{"formula": "C15 SrPt2", "xc": "r2SCAN", "compression modulus [GPa]": 131}
{"formula": "hexagonal CaPt2Si", "sg": "P6_222, No. 180", "xc": "r2SCAN", "compression modulus [GPa]": 131}